PET-OMat-S (machine-learned potential) predicts that Mn2Au4Ag3 (C2/m) has a bulk modulus B of 106 GPa.